Computed values

| formula | case | theory | remark | Au–Te nearest-neighbour bond length for charge -2 [Å] | off-centre displacement of the Au atom at charge -2 [Å] |
|---|---|---|---|---|---|
| rhombohedral dibismuth tritelluride | Au substituting for Bi | DD-RSH-CAM | this charge state isn't settled | 2.68 | 1.31 |